DFT results

SnPt3S8 in P-3m1 by PET-OMat-S+D3(BJ) (machine-learned potential) -> bulk elastic modulus 58 GPa